* As on Ga's site with added H near the interface of Al2O3 on As-terminated In0.5Ga0.5As(001), 2.3 Å into the In0.5Ga0.5As from interface 1, the upper As-terminated (001) face of In0.5Ga0.5As against Al2O3: HSE06 (remark: one site in one model) total spin magnetic moment (q = 0) 1 μ_B, largest local magnetic moment by Hirshfeld analysis, on As, charge state 0 0.25 μ_B
* alpha-GaN, Mg<sub>Ga</sub>–V<sub>Ga</sub> complex, net spin 3 μB at charge -1 and 2 μB at charge -2: r²SCAN (remark: the spin is unsure; the pair isn't bound at some charges; such values missed their lab check) free-to-bound emission linewidth at 0 K (electron capture in charge state -1) 0.34 eV, photoluminescence linewidth at 0 K for recombination of a valence-band hole with the defect in charge state -2 0.33 eV